First-principles data

Al (Fm-3m), (001) surface, 4.0 Å film by DFT-PBEsol → mean NN distance 2.838 Å, slab thickness between the outermost nuclei 2.080 Å, separation of the closest pair of atoms 2.838 Å
nickel monoboride (NiB) (#63), (001) surface plane, thickness t = 8.9 Å by DFT-PBEsol → surface energy 2.81 J m⁻²
GaNbO4 (Cmmm), (010) surface, 13.4 Å film by HSE06@PBE → E$_{vac}$ − E$_{VBM}$ 8.43 eV
ordered SrHf$_{0.25}$Ti$_{0.25}$Zr$_{0.5}$O$_3$ (#83) by DFT (r2SCAN) → highest phonon frequency at q = 0 for the cell used in the calculation 835.0 cm^-1